{"compound": "PbTiO3", "space_group": "P21/m", "system": "neutral O vacancy (2-fold site), 30-atom cell, from the pure elements", "method": "HSE06", "E_form [eV]": 4.5}